Relaxed structures from a DFT study of these cases:
- C on O's site with added H near the interface of amorphous SiO2 on amorphous InGaZnO4
- C on O's site near the interface of amorphous SiO2 on amorphous InGaZnO4

They can include metastable forms and reference structures, such as a clean host or a free molecule. Learned potentials proposed many of the starting structures, and made any amorphous part.

A periodic cell (CGa20In20O149Si35Zn20), relaxed in r2SCAN:
245
Lattice="11 0 0 0 11 0 0 0 26.3236" pbc="T T T"
O 6.906 4.515 0.003
Si 9.345 10.029 0.093
O 7.652 9.934 0.171
O 9.819 0.508 0.339
O 6.753 1.86 0.427
O 1.571 7.458 0.521
Zn 8.906 2.095 0.554
O 4.67 3.721 0.567
Zn 0.466 5.763 0.572
Ga 6.306 0.118 0.73
O 2.22 2.472 0.693
O 2.166 10.4 0.787
In 5.426 5.762 0.93
O 9.565 6.04 0.956
O 6.638 7.451 1.155
O 10.011 9.019 1.201
In 8.623 7.553 1.886
Ga 0.942 8.67 1.925
Zn 3.016 3.842 1.966
O 9.047 3.272 2.066
In 1.939 0.967 2.158
O 1.074 4.685 2.156
O 6.057 10.726 2.481
O 4.335 5.364 2.683
Zn 4.648 9.334 2.73
Ga 10.687 3.55 2.813
O 2.743 8.425 2.863
O 10.993 7.408 3.078
O 0.768 10.199 3.116
O 0.417 1.929 3.16
O 5.988 2.819 3.187
Zn 7.846 2.418 3.272
O 3.553 10.908 3.295
O 3.122 2.533 3.454
Zn 3.712 6.944 3.705
O 8.15 8.495 3.68
Ga 5.575 4.485 3.831
Zn 7.427 10.264 3.844
O 7.037 5.599 3.92
Zn 0.781 5.792 3.862
O 8.546 0.812 3.992
In 5.045 1.177 4.044
Ga 2.278 9.856 4.162
O 5.139 8.19 4.315
O 10.374 4.431 4.472
In 10.613 0.56 4.571
In 9.956 8.102 4.754
O 2.436 6.054 4.883
Zn 6.838 7.354 4.902
Ga 2.532 2.227 5.178
O 1.862 0.51 5.312
In 8.467 4.867 5.347
O 6.21 10.876 5.298
O 4.762 4.599 5.487
O 7.255 3.174 5.646
O 2.603 8.991 5.744
O 10.656 9.709 5.728
O 4.24 1.901 5.927
O 8.601 6.898 5.862
Zn 5.068 9.32 6.01
O 0.182 6.926 6.085
Ga 1.919 7.379 6.194
O 1.847 3.541 6.339
In 7.988 1.222 6.391
Ga 3.159 4.934 6.367
C 10.207 1.507 6.472
Zn 10.774 3.388 6.53
Ga 5.663 3.511 6.747
O 6.212 7.924 6.977
In 1.833 10.543 7.177
O 9.42 4.781 7.353
O 2.928 6.458 7.414
Ga 9.961 6.642 7.481
Zn 9.952 9.878 7.529
O 10.828 0.688 7.615
Ga 4.446 0.969 7.638
O 6.084 1.836 7.645
O 4.237 10.149 7.583
O 6.512 4.94 7.736
O 8.06 10.519 7.684
O 3.933 3.918 7.918
Ga 7.476 8.816 7.957
O 2.663 1.222 8.228
O 9.204 8.153 8.277
Zn 5.644 6.637 8.406
O 1.312 8.995 8.421
Ga 2.324 3.007 8.465
O 8.403 2.311 8.638
Ga 7.927 4.113 8.627
O 0.33 6.259 8.793
O 0.517 3.277 8.898
Zn 10.158 1.746 9.143
In 2.215 7.113 9.332
Ga 6.748 1.544 9.429
O 4.285 7.683 9.475
O 4.998 0.741 9.74
Ga 10.755 4.784 9.669
O 6.804 9.047 9.682
In 4.737 9.65 9.734
Zn 4.769 4.17 9.802
O 6.529 3.372 9.985
O 8.917 4.945 9.981
Zn 0.998 9.71 10.2
O 3.114 3.054 10.253
O 6.264 6.189 10.443
O 10.369 10.759 10.464
O 3.424 5.626 10.552
In 8.389 9.784 10.788
O 7.629 0.774 10.898
O 2.874 10.179 10.871
In 3.254 1.185 11.064
Ga 7.911 5.941 11.227
O 1.399 8.039 11.164
O 9.8 2.542 11.329
O 0.521 5.021 11.343
Ga 4.731 6.761 11.308
Zn 2.349 4.313 11.508
O 9.028 7.343 11.644
In 7.729 2.772 11.762
Ga 10.676 1 11.891
O 1.349 1.69 12.011
O 4.76 8.504 12.063
O 5.724 2.526 12.407
In 0.161 6.906 12.387
Zn 10.571 3.873 12.603
O 7.611 4.715 12.593
O 7.585 9.511 12.707
In 2.737 8.942 12.789
O 4.557 5.738 13.074
O 3.631 1.145 13.159
O 9.934 10.968 13.239
O 2.188 6.894 13.447
Zn 7.91 0.257 13.524
O 2.442 4.205 13.457
Zn 8.524 7.962 13.483
Ga 5.784 9.22 13.506
Si 5.148 1.56 13.61
O 5.954 0.141 13.686
O 10.229 5.506 13.662
O 10.418 8.382 13.723
O 1.371 10.183 13.745
O 8.249 2.109 13.929
In 5.961 4.263 13.903
Si 3.121 5.645 13.913
In 1.948 2.129 14.041
O 10.838 2.649 14.086
Si 10.844 9.888 14.116
O 6.73 7.822 14.382
O 4.113 9.225 14.529
O 5.163 2.566 14.848
Si 9.451 2.559 14.946
Si 9.757 5.466 15.208
O 9.073 4.032 15.508
O 6.352 5.375 15.521
O 3.438 5.633 15.497
O 8.68 6.666 15.472
Si 7.032 6.789 15.624
O 10.343 10.094 15.646
O 2.088 2.098 16.023
O 0.057 5.652 16.134
Si 4.063 9.73 16.089
O 9.69 1.574 16.196
O 5.387 10.627 16.294
O 2.749 10.582 16.462
O 7.9 10.756 16.517
Si 9.493 0.033 16.645
Si 3.613 5.127 17.032
O 6.633 7.484 17.023
O 4.44 3.767 17.1
O 4.192 8.51 17.127
Si 2.486 1.047 17.152
Si 6.52 0.198 17.27
O 6.351 1.801 17.41
O 2.115 4.944 17.643
Si 0.597 5.499 17.638
Si 5.252 7.544 17.875
O 3.82 1.434 18.005
Si 5.001 2.539 17.956
O 4.461 6.148 17.965
O 9.975 10.762 18.15
O 1.306 0.947 18.251
O 0.582 6.992 18.276
O 10.603 4.537 18.487
O 6.448 10.557 18.755
Si 10.943 0.705 19.051
O 10.083 2.058 19.283
O 5.737 8.091 19.329
O 5.395 3.073 19.44
O 2.613 8.112 19.609
Si 1.174 7.371 19.719
Si 10.351 3.568 19.758
Si 5.871 9.61 19.921
O 3.138 3.958 20.429
O 4.349 9.966 20.368
O 0.274 0.01 20.461
O 1.381 6.008 20.549
O 0.175 8.373 20.503
O 0.669 3.502 20.678
Si 4.721 3.825 20.682
O 9.123 4.107 20.689
O 5.253 5.348 20.862
Si 3.337 8.821 20.883
Si 1.8 4.552 21.084
Si 0.608 9.704 21.337
O 6.753 9.757 21.257
O 2.178 9.569 21.724
O 4.055 7.648 21.756
O 4.983 2.994 22.043
Si 5.024 6.392 22.074
Si 8.839 3.936 22.275
O 6.497 6.933 22.404
O 7.566 2.985 22.52
O 1.95 4.703 22.678
O 10.822 9.794 22.723
O 8.911 7.993 22.838
Si 6.762 10.328 22.793
O 6.085 0.797 22.875
Si 6.133 2.395 23.002
O 10.19 3.401 22.98
O 8.54 5.368 23.035
O 8.337 10.558 23.143
Si 7.857 6.846 23.228
O 4.398 5.552 23.339
Si 9.441 9.421 23.426
O 6.081 9.313 23.824
Si 2.948 5.033 23.892
O 5.818 2.848 24.528
Si 10.597 3.406 24.555
O 2.374 6.306 24.732
O 0.772 2.325 24.796
O 3.011 3.658 24.759
O 7.571 6.887 24.833
O 9.717 9.318 25.005
O 3.018 0.883 25.08
O 2.863 9.041 25.053
O 10.924 4.894 25.161
O 9.153 3.128 25.285
Si 2.285 2.332 25.401
In 8.724 5.223 25.626
In 6.182 8.427 25.639
Si 2.769 7.542 25.709
Si 3.192 10.44 25.86
Si 5.98 3.175 26.103
O 4.318 7.24 26.194
O 4.8 10.273 26.319

A periodic cell (CGa20In20O149Si35Zn20, charge +3, net moment 1 μB), relaxed in r2SCAN:
245
Lattice="11 0 0 0 11 0 0 0 26.3236" pbc="T T T"
O 6.844 4.448 0.024
O 7.426 9.865 0.16
Si 9.072 9.915 0.31
O 1.409 7.369 0.441
O 6.666 1.789 0.453
O 4.607 3.642 0.54
Zn 0.359 5.557 0.541
Zn 8.795 1.956 0.65
O 2.189 2.513 0.616
O 2.122 10.509 0.701
Ga 6.134 0.078 0.783
In 5.249 5.706 0.775
O 9.426 5.843 0.968
O 9.636 8.632 1.147
O 9.41 0.213 1.239
O 6.298 7.501 1.307
Ga 0.416 8.334 1.683
Zn 3.012 3.842 1.919
In 2.024 1.032 2.057
O 1.057 4.562 2.104
In 8.246 7.064 2.065
O 9.008 3.103 2.188
Zn 5.204 8.732 2.542
O 5.92 10.609 2.549
O 3.305 8.189 2.58
O 4.389 5.263 2.656
Ga 10.691 3.422 2.799
O 0.757 9.743 2.853
O 0.368 1.72 3.084
O 10.94 7.143 3.052
O 5.893 2.666 3.27
O 3.206 0.018 3.431
In 10.236 0.08 3.549
Zn 7.773 2.461 3.463
O 3.004 2.63 3.487
O 8.095 8.462 3.638
Ga 2.447 9.403 3.611
Ga 5.669 4.423 3.755
Zn 0.898 5.637 3.831
O 7.181 5.556 3.752
Zn 3.887 6.788 3.784
Zn 7.334 10.203 3.916
In 4.879 1.026 4.067
O 8.448 0.832 4.29
O 10.518 4.326 4.417
O 5.265 8.037 4.506
In 9.954 8.033 4.649
O 2.465 6.092 4.892
Zn 6.937 7.277 5.069
Ga 2.415 2.381 5.179
In 8.687 4.828 5.263
O 10.311 9.912 5.326
O 4.848 4.55 5.439
O 6.178 10.865 5.367
O 7.384 3.216 5.55
O 2.497 9.086 5.453
O 1.109 1.057 5.804
O 8.671 6.828 5.816
O 3.777 1.327 5.902
O 0.203 7.169 6.135
Zn 5.178 9.256 6.083
Ga 1.967 7.478 6.165
In 7.696 1.196 6.368
O 2.002 3.655 6.444
Ga 3.273 5.032 6.377
C 0.215 1.439 6.686
Ga 5.834 3.718 6.792
In 2.27 10.543 7.018
O 6.428 8.051 7.105
Zn 10.623 3.241 7.203
O 9.518 4.824 7.321
Zn 10.395 9.585 7.254
O 3.022 6.599 7.367
O 6.02 1.992 7.503
Ga 10.066 6.625 7.517
O 10.978 0.586 7.592
O 4.313 10.139 7.619
O 8.414 10.644 7.6
Ga 4.505 1.015 7.702
O 6.703 5.042 7.764
O 4.103 4.051 7.916
O 8.77 2.421 8.019
Ga 7.692 8.993 8.042
O 1.282 9.088 8.137
O 9.354 8.196 8.222
O 2.718 1.266 8.365
Ga 2.467 3.131 8.44
Zn 5.847 6.75 8.471
Ga 8.054 4.044 8.627
O 0.387 6.271 8.844
O 0.69 3.408 8.9
Zn 9.246 0.846 9.036
In 2.292 7.043 9.338
O 4.355 7.689 9.473
O 4.96 0.697 9.71
O 6.954 9.201 9.736
Zn 4.941 4.307 9.763
Ga 10.846 4.778 9.79
In 4.823 9.607 9.84
O 6.734 3.371 9.934
O 8.983 4.979 9.982
Zn 1.028 9.666 10.012
Ga 6.429 1.579 10.216
O 3.308 3.117 10.241
O 10.397 10.71 10.362
O 3.494 5.658 10.547
O 6.283 6.187 10.451
O 8.02 0.796 10.653
In 3.04 1.182 10.845
O 2.864 10.146 10.792
O 1.412 8.066 11.09
In 8.513 9.631 11.076
Ga 7.95 5.965 11.216
Ga 4.755 6.804 11.338
O 0.66 5.087 11.394
O 9.926 2.756 11.473
Zn 2.507 4.311 11.532
Ga 10.626 1.071 11.699
O 8.99 7.426 11.687
O 1.32 1.691 11.968
O 6.017 2.057 12.036
In 7.998 2.893 12.059
O 4.815 8.576 12.052
In 0.217 6.952 12.388
O 7.508 4.821 12.634
Zn 0.043 3.895 12.82
In 2.732 9.023 12.762
O 3.694 1.129 12.913
O 7.629 9.536 12.959
O 4.51 5.819 13.075
O 9.923 10.995 13.062
Si 5.21 1.5 13.367
O 2.348 4.293 13.455
O 2.179 7.005 13.463
Zn 8.571 7.927 13.642
Ga 5.764 9.205 13.611
O 10.263 5.564 13.657
O 10.5 8.479 13.678
O 5.933 0.118 13.809
O 1.387 10.382 13.77
Si 3.054 5.703 13.924
Zn 7.909 0.204 13.97
In 1.92 1.652 14.031
In 5.924 4.529 14.013
Si 10.827 10.014 14.042
O 8.323 2.085 14.057
O 10.938 2.596 14.226
O 5.24 2.69 14.42
O 6.634 7.742 14.43
O 4.041 9.236 14.533
Si 9.535 2.609 15.048
Si 9.805 5.537 15.209
O 8.707 6.755 15.425
O 9.119 4.106 15.491
O 3.481 5.661 15.482
O 10.264 10.261 15.544
O 6.458 5.365 15.719
Si 7.055 6.825 15.723
O 2.198 1.961 15.966
Si 4.011 9.658 16.132
O 0.075 5.735 16.153
O 9.679 1.679 16.348
O 5.345 10.544 16.322
O 7.864 10.839 16.411
O 2.707 10.482 16.584
Si 9.463 0.112 16.669
O 4.377 3.705 17.002
Si 3.614 5.116 17.022
O 6.683 7.542 17.105
O 4.176 8.384 17.089
Si 2.463 0.986 17.207
Si 6.473 0.191 17.253
O 6.263 1.789 17.35
O 2.113 4.993 17.632
Si 0.593 5.548 17.671
Si 5.258 7.503 17.911
Si 4.942 2.539 17.954
O 4.534 6.067 17.967
O 3.775 1.419 18.071
O 1.225 0.97 18.243
O 9.915 10.766 18.16
O 0.557 7.036 18.312
O 10.596 4.553 18.485
O 6.473 10.54 18.728
Si 10.878 0.722 19.085
O 10.016 2.079 19.316
O 5.378 3.14 19.397
O 5.686 8.094 19.357
O 2.586 8.146 19.649
Si 10.317 3.597 19.768
Si 1.145 7.407 19.762
Si 5.86 9.622 19.913
O 3.117 4.004 20.34
O 4.345 10.006 20.367
O 0.205 0.015 20.489
O 1.343 6.018 20.549
Si 4.689 3.881 20.647
O 0.149 8.385 20.582
O 0.644 3.498 20.671
O 9.12 4.195 20.725
O 5.226 5.398 20.873
Si 3.32 8.877 20.907
Si 1.781 4.555 21.035
O 6.774 9.763 21.227
Si 0.571 9.732 21.397
O 2.156 9.628 21.748
O 4.064 7.715 21.785
O 4.908 3.04 22.015
Si 5.019 6.446 22.084
Si 8.786 3.992 22.294
O 6.515 6.95 22.434
O 7.473 3.096 22.506
O 1.951 4.664 22.626
Si 6.733 10.366 22.746
O 6.051 0.834 22.771
O 10.8 9.819 22.803
Si 6.065 2.423 22.951
O 10.077 3.346 23.016
O 8.292 10.623 23.15
O 8.528 5.404 23.178
O 8.895 8.058 23.208
O 4.372 5.612 23.354
Si 7.8 6.893 23.372
Si 9.424 9.568 23.571
Si 2.911 5.056 23.836
O 6.024 9.357 23.765
O 5.778 2.801 24.512
Si 10.538 3.268 24.564
O 2.237 6.309 24.642
O 0.769 2.248 24.742
O 2.982 3.696 24.731
O 3.05 0.911 24.994
O 7.375 6.848 24.959
O 2.737 9.046 25.023
O 10.816 4.774 25.159
O 9.719 9.798 25.162
Si 2.291 2.338 25.322
O 9.159 2.898 25.382
In 8.646 5.09 25.559
Si 2.628 7.532 25.626
In 5.977 8.44 25.558
Si 3.125 10.463 25.783
Si 5.924 3.101 26.084
O 4.189 7.2 26.071
O 4.72 10.235 26.252

A periodic cell (CGa20In20O149Si35Zn20, charge +4), relaxed in r2SCAN:
245
Lattice="11 0 0 0 11 0 0 0 26.3236" pbc="T T T"
O 6.851 4.44 0.036
O 7.426 9.856 0.174
Si 9.072 9.918 0.313
O 6.663 1.784 0.468
O 4.612 3.644 0.549
Zn 0.364 5.552 0.535
O 1.417 7.361 0.455
O 2.194 2.514 0.617
Zn 8.797 1.952 0.652
O 2.118 10.495 0.712
Ga 6.133 0.071 0.783
In 5.259 5.702 0.769
O 9.424 5.836 0.967
O 9.644 8.631 1.141
O 9.402 0.207 1.264
O 6.301 7.496 1.321
Ga 0.422 8.333 1.68
Zn 3.019 3.843 1.913
In 2.027 1.035 2.049
In 8.259 7.08 2.038
O 1.062 4.564 2.107
O 9.014 3.095 2.193
Zn 5.209 8.729 2.54
O 3.315 8.189 2.594
O 5.919 10.605 2.555
O 4.4 5.269 2.658
Ga 10.696 3.426 2.798
O 0.752 9.735 2.863
O 10.933 7.142 3.049
O 0.376 1.724 3.084
O 5.892 2.659 3.284
O 3.204 0.022 3.427
In 10.235 0.088 3.535
Zn 7.772 2.463 3.458
O 3.014 2.633 3.487
O 8.101 8.464 3.621
Ga 2.448 9.408 3.608
Ga 5.67 4.42 3.753
O 7.184 5.547 3.756
Zn 0.9 5.641 3.828
Zn 3.897 6.787 3.794
Zn 7.338 10.201 3.912
In 4.878 1.018 4.068
O 8.447 0.833 4.285
O 10.517 4.333 4.414
O 5.277 8.037 4.528
In 9.957 8.038 4.643
O 2.465 6.098 4.894
Zn 6.947 7.276 5.055
Ga 2.42 2.377 5.173
In 8.689 4.831 5.263
O 10.285 9.923 5.312
O 4.849 4.554 5.435
O 2.492 9.09 5.447
O 6.186 10.867 5.366
O 7.392 3.217 5.545
O 1.108 1.058 5.791
O 8.669 6.833 5.799
O 3.767 1.303 5.902
O 0.203 7.183 6.13
Zn 5.213 9.255 6.109
Ga 1.968 7.487 6.169
In 7.698 1.201 6.362
O 2.008 3.652 6.437
Ga 3.272 5.036 6.374
C 0.212 1.439 6.67
Ga 5.835 3.728 6.79
In 2.29 10.553 7.002
Zn 10.618 3.243 7.195
O 6.453 8.077 7.156
Zn 10.403 9.596 7.24
O 9.524 4.835 7.312
O 3.025 6.604 7.365
O 6.017 1.998 7.478
Ga 10.079 6.629 7.518
O 10.973 0.589 7.575
O 4.325 10.14 7.624
O 8.405 10.66 7.607
Ga 4.514 1.013 7.707
O 6.711 5.058 7.741
O 4.103 4.055 7.905
O 8.768 2.434 8.012
Ga 7.716 9.01 8.103
O 1.299 9.097 8.12
O 9.377 8.207 8.204
O 2.725 1.267 8.364
Ga 2.465 3.133 8.429
Zn 5.866 6.751 8.483
Ga 8.049 4.058 8.627
O 0.403 6.269 8.835
O 0.687 3.409 8.89
Zn 9.239 0.859 9.027
In 2.301 7.055 9.336
O 4.368 7.702 9.473
O 4.98 0.698 9.707
Zn 4.93 4.31 9.756
Ga 10.848 4.78 9.786
O 7.006 9.249 9.805
O 6.708 3.389 9.898
In 4.852 9.61 9.864
O 8.986 5.004 9.964
Zn 1.029 9.678 9.993
Ga 6.43 1.61 10.223
O 3.304 3.123 10.227
O 10.402 10.74 10.304
O 3.499 5.664 10.532
O 6.296 6.201 10.454
O 8.03 0.845 10.673
In 3.043 1.187 10.829
O 2.874 10.149 10.783
O 1.405 8.081 11.075
Ga 7.959 5.96 11.228
In 8.53 9.725 11.196
Ga 4.761 6.801 11.34
O 0.663 5.098 11.385
O 9.932 2.782 11.472
Zn 2.507 4.316 11.521
Ga 10.643 1.095 11.656
O 8.978 7.439 11.707
O 1.329 1.706 11.945
O 6.016 2.075 12.034
O 4.815 8.576 12.048
In 8.019 2.842 12.121
In 0.213 6.959 12.378
O 7.512 4.79 12.624
Zn 0.063 3.908 12.832
In 2.729 9.028 12.758
O 3.682 1.162 12.893
O 9.921 10.928 12.925
O 4.505 5.807 13.058
O 7.631 9.541 13.066
Si 5.198 1.509 13.357
O 2.332 4.299 13.443
O 2.185 7.009 13.439
Ga 5.749 9.178 13.625
O 10.27 5.569 13.652
Zn 8.573 7.903 13.665
O 10.511 8.468 13.688
O 1.377 10.395 13.744
O 5.883 0.109 13.786
Si 3.049 5.704 13.915
In 1.917 1.647 14.025
In 5.922 4.535 14.012
Si 10.812 10.02 13.986
O 8.341 2.017 14.087
Zn 7.811 0.167 14.184
O 10.932 2.569 14.207
O 5.255 2.688 14.419
O 6.592 7.68 14.41
O 4.028 9.224 14.534
Si 9.546 2.598 15.057
Si 9.801 5.534 15.202
O 8.694 6.748 15.413
O 9.111 4.099 15.453
O 3.481 5.659 15.47
O 10.216 10.329 15.465
O 6.468 5.33 15.734
Si 7.038 6.801 15.721
O 2.188 1.967 15.959
Si 4.005 9.656 16.133
O 0.06 5.726 16.158
O 5.353 10.533 16.308
O 9.69 1.707 16.383
O 7.858 10.868 16.39
O 2.704 10.491 16.567
Si 9.47 0.134 16.662
O 4.368 3.704 16.995
Si 3.605 5.115 17.016
O 6.669 7.541 17.09
O 4.167 8.392 17.099
Si 2.457 0.991 17.201
Si 6.458 0.193 17.26
O 6.253 1.789 17.349
O 2.106 4.991 17.62
Si 0.583 5.539 17.677
Si 5.25 7.502 17.911
Si 4.933 2.544 17.955
O 4.527 6.066 17.957
O 3.77 1.417 18.063
O 9.924 10.751 18.138
O 1.219 0.969 18.236
O 0.546 7.026 18.318
O 10.593 4.536 18.486
O 6.477 10.53 18.723
Si 10.876 0.712 19.082
O 10.008 2.063 19.319
O 5.37 3.142 19.396
O 5.692 8.086 19.354
O 2.579 8.132 19.654
Si 10.313 3.582 19.773
Si 1.136 7.395 19.769
Si 5.858 9.614 19.913
O 3.112 4.001 20.345
O 4.34 9.998 20.355
O 0.2 10.998 20.481
Si 4.686 3.881 20.65
O 1.33 6.004 20.553
O 0.144 8.371 20.593
O 0.64 3.481 20.676
O 9.119 4.187 20.731
O 5.224 5.398 20.874
Si 3.315 8.872 20.905
Si 1.773 4.543 21.04
O 6.768 9.761 21.227
Si 0.568 9.722 21.398
O 2.154 9.625 21.747
O 4.066 7.717 21.788
O 4.907 3.044 22.02
Si 5.018 6.445 22.085
Si 8.786 3.989 22.299
O 6.514 6.949 22.442
O 7.472 3.098 22.52
O 1.946 4.657 22.633
Si 6.729 10.368 22.744
O 6.046 0.835 22.772
O 10.798 9.82 22.806
Si 6.063 2.423 22.955
O 10.077 3.343 23.023
O 8.53 5.402 23.193
O 8.893 8.06 23.233
O 8.287 10.624 23.151
O 4.37 5.613 23.358
Si 7.797 6.892 23.381
Si 9.422 9.574 23.574
Si 2.913 5.046 23.837
O 6.017 9.364 23.768
O 5.779 2.794 24.521
Si 10.54 3.257 24.567
O 0.771 2.238 24.747
O 2.992 3.684 24.729
O 2.241 6.288 24.664
O 3.052 0.899 25.008
O 7.365 6.842 24.97
O 2.737 9.034 25.032
O 10.816 4.764 25.167
O 9.719 9.823 25.166
Si 2.295 2.331 25.32
O 9.162 2.888 25.388
In 8.648 5.08 25.549
In 5.974 8.438 25.55
Si 2.633 7.521 25.633
Si 3.122 10.451 25.791
Si 5.926 3.096 26.09
O 4.196 7.198 26.081
O 4.716 10.221 26.27

A periodic cell (CGa20In20O149Si35Zn20, charge +4), relaxed in r2SCAN:
245
Lattice="11 0 0 0 11 0 0 0 26.3236" pbc="T T T"
O 6.858 4.457 0.039
O 7.434 9.883 0.184
Si 9.081 9.943 0.316
O 6.677 1.812 0.489
O 4.613 3.663 0.546
O 1.407 7.347 0.506
O 2.149 2.587 0.617
Zn 0.342 5.523 0.565
Zn 8.821 1.982 0.669
Ga 6.142 0.099 0.779
In 5.274 5.723 0.756
O 2.204 10.555 0.812
O 9.407 5.848 0.958
O 9.628 8.647 1.151
O 9.424 0.229 1.266
O 6.318 7.509 1.329
Ga 0.378 8.284 1.723
Zn 3.003 3.906 1.899
In 2.07 1.122 2.087
In 8.28 7.103 2.057
O 9.036 3.103 2.238
O 1.023 4.582 2.178
Zn 5.197 8.728 2.514
O 5.878 10.623 2.547
O 4.394 5.292 2.644
O 3.294 8.236 2.591
Ga 10.703 3.415 2.88
O 0.717 9.685 2.891
O 10.818 7.107 3.081
O 0.402 1.724 3.169
O 5.895 2.67 3.283
O 3.025 2.666 3.441
Zn 7.761 2.445 3.452
O 3.11 0.088 3.594
In 10.251 0.073 3.554
Ga 2.425 9.432 3.627
O 8.095 8.454 3.662
Ga 5.623 4.419 3.758
O 7.15 5.524 3.813
Zn 3.874 6.812 3.766
Zn 0.845 5.658 3.903
Zn 7.299 10.174 3.896
In 4.892 1.021 4.072
O 8.438 0.798 4.249
O 10.502 4.281 4.542
O 5.264 8.045 4.484
In 9.941 8.072 4.708
O 2.48 6.091 4.874
Ga 2.426 2.348 5.131
Zn 6.912 7.26 5.09
In 8.612 4.807 5.291
O 10.319 9.948 5.376
O 6.169 10.843 5.358
O 4.838 4.533 5.456
O 2.436 9.066 5.466
O 7.383 3.134 5.606
O 8.664 6.81 5.833
O 1.109 1.067 5.879
O 3.887 1.511 5.892
O 0.208 7.07 6.083
Ga 1.964 7.437 6.147
Zn 5.133 9.233 6.072
In 7.746 1.115 6.331
O 1.937 3.704 6.288
Ga 3.265 5.007 6.395
C 0.184 1.541 6.704
Zn 10.975 3.532 6.83
Ga 5.8 3.667 6.803
In 2.16 10.499 7.048
O 6.371 7.993 7.083
O 9.541 4.773 7.314
O 3.009 6.583 7.375
Zn 10.268 9.725 7.36
O 6.004 1.899 7.516
Ga 10.046 6.637 7.488
O 10.864 0.76 7.641
O 4.216 10.101 7.55
O 8.353 10.574 7.552
Ga 4.418 0.957 7.689
O 6.697 5.025 7.705
O 4.06 3.987 7.918
Ga 7.645 8.939 8.006
O 8.453 2.288 8.239
O 9.316 8.172 8.201
O 1.144 9.165 8.22
O 2.668 1.237 8.312
Zn 5.817 6.73 8.506
Ga 2.49 3.056 8.575
Ga 8.073 4.102 8.591
O 0.705 3.442 8.808
O 0.411 6.305 8.781
Ga 6.733 1.579 9.328
Zn 9.628 1.293 9.418
In 2.304 7.069 9.363
O 4.349 7.713 9.491
O 5.076 0.707 9.613
Ga 10.87 4.818 9.694
O 6.95 9.12 9.712
O 6.7 3.359 9.902
Zn 4.932 4.246 9.885
O 9.014 4.985 9.934
In 4.858 9.633 9.899
Zn 1.091 9.765 10.112
O 3.312 3.092 10.3
O 7.891 0.774 10.536
O 6.266 6.125 10.452
O 10.451 10.782 10.517
O 3.462 5.649 10.578
O 2.949 10.23 10.862
In 8.492 9.7 11.011
In 3.348 1.229 11.136
O 1.443 8.088 11.086
Ga 7.959 5.906 11.216
O 9.8 2.533 11.312
O 0.587 5.054 11.368
Ga 4.759 6.775 11.374
Zn 2.406 4.298 11.547
O 8.982 7.388 11.644
In 7.731 2.61 11.837
Ga 10.777 1.07 11.988
O 1.431 1.818 12.007
O 4.838 8.562 12.048
O 5.7 2.178 12.118
In 0.252 6.956 12.399
O 7.613 4.63 12.53
Zn 10.545 3.932 12.585
In 2.774 9.02 12.812
O 7.651 9.557 12.885
O 4.622 5.778 13.086
O 3.634 1.108 13.238
O 9.931 10.999 13.235
O 2.259 6.94 13.393
Si 5.19 1.524 13.53
O 2.498 4.251 13.483
O 10.226 5.579 13.634
Zn 8.558 7.918 13.573
Ga 5.797 9.222 13.595
O 10.46 8.421 13.687
O 1.372 10.256 13.702
O 5.976 0.123 13.786
Si 3.171 5.693 13.933
Zn 7.932 0.173 14.03
O 8.254 2.094 13.952
O 10.839 2.662 14.016
In 6.079 4.397 13.977
In 1.99 2.192 14.097
Si 10.857 9.931 14.112
O 6.69 7.766 14.383
O 4.094 9.223 14.544
O 5.29 2.662 14.643
Si 9.477 2.602 14.931
Si 9.786 5.525 15.202
O 9.089 4.086 15.444
O 8.701 6.736 15.445
O 3.487 5.706 15.504
O 10.328 10.128 15.637
O 6.426 5.39 15.652
Si 7.051 6.835 15.692
O 2.032 2.106 16.069
O 0.071 5.703 16.132
Si 4.027 9.733 16.12
O 9.742 1.629 16.178
O 5.367 10.614 16.297
O 7.887 10.873 16.367
O 2.721 10.599 16.482
Si 9.502 0.096 16.642
O 4.394 3.759 17.044
Si 3.619 5.16 17.044
O 6.645 7.578 17.049
O 4.165 8.498 17.134
Si 6.501 0.231 17.242
Si 2.436 1.051 17.205
O 6.292 1.825 17.383
O 2.113 5.023 17.635
Si 0.592 5.575 17.658
Si 5.248 7.568 17.9
O 3.776 1.457 18.037
Si 4.954 2.568 17.967
O 4.515 6.14 17.973
O 9.884 10.836 18.166
O 1.245 0.932 18.291
O 0.566 7.075 18.276
O 10.588 4.609 18.496
O 6.506 10.554 18.704
Si 10.867 0.757 19.1
O 10.031 2.134 19.3
O 5.72 8.122 19.348
O 5.369 3.144 19.428
O 2.593 8.19 19.626
Si 1.152 7.45 19.729
Si 10.313 3.647 19.773
Si 5.885 9.651 19.899
O 3.105 4.026 20.362
O 4.369 10.037 20.351
O 0.15 0.057 20.52
O 1.354 6.065 20.524
O 0.155 8.425 20.553
O 0.626 3.555 20.695
Si 4.677 3.899 20.665
O 9.106 4.23 20.733
O 5.215 5.417 20.885
Si 3.325 8.92 20.883
Si 1.773 4.607 21.038
O 6.794 9.796 21.219
Si 0.568 9.762 21.387
O 2.159 9.678 21.719
O 4.059 7.754 21.772
O 4.893 3.071 22.046
Si 5.008 6.482 22.078
Si 8.776 4.019 22.297
O 6.509 6.981 22.431
O 7.463 3.129 22.522
O 1.937 4.742 22.633
Si 6.748 10.393 22.736
O 6.058 0.857 22.772
O 10.815 9.811 22.811
Si 6.06 2.444 22.959
O 10.063 3.372 23.027
O 8.518 5.428 23.203
O 8.889 8.079 23.245
O 8.305 10.648 23.155
O 4.365 5.667 23.369
Si 7.784 6.921 23.378
Si 9.434 9.59 23.575
Si 2.908 5.095 23.842
O 6.036 9.385 23.759
O 5.785 2.8 24.532
Si 10.535 3.277 24.566
O 0.768 2.258 24.734
O 2.983 3.718 24.718
O 2.241 6.323 24.698
O 3.041 0.934 25.048
O 7.343 6.863 24.967
O 2.695 9.072 25.107
O 10.819 4.78 25.175
O 9.729 9.837 25.172
Si 2.283 2.373 25.322
O 9.162 2.908 25.398
In 8.643 5.108 25.53
In 5.979 8.467 25.543
Si 2.62 7.546 25.681
Si 3.132 10.49 25.835
Si 5.932 3.114 26.095
O 4.192 7.238 26.116
O 4.739 10.247 26.249
